Simulation summary

[r²SCAN] Nb4N3 (space group I4/mmm), Al solute, chemical-potential range limited by precipitation of the pure elements or by vacancies forming spontaneously, without other compounds as competing phases (remark: this method missed its lab check): equilibrium activation energy of diffusion by Nb vacancies, from its most stable site (Nb-rich) = 4.97 eV, equilibrium activation energy of diffusion by Nb vacancies, from its most stable site (N-rich) = 3.34 eV
[r²SCAN] NbC (space group Fm-3m), W solute, chemical-potential range limited by precipitation of the pure elements or by vacancies forming spontaneously, without other compounds as competing phases (remark: this method missed its lab check; this route is in doubt): equilibrium activation energy of diffusion by Nb vacancies, from its most stable site (Nb-rich) = 7.51 eV, equilibrium activation energy of diffusion by Nb vacancies, from its most stable site (C-rich) = 7.45 eV
[PBEsol on r2SCAN geometries] NbN (space group P-6m2), dissolved Ru, rich limits set by the pure elements or spontaneous vacancies, ignoring other compounds (remark: the same calculation in r2SCAN missed its lab check): equilibrium activation energy of diffusion by Nb vacancies, from its most stable site (Nb-rich) = 5.92 eV, equilibrium activation energy of diffusion by Nb vacancies, from its most stable site (N-rich) = 3.26 eV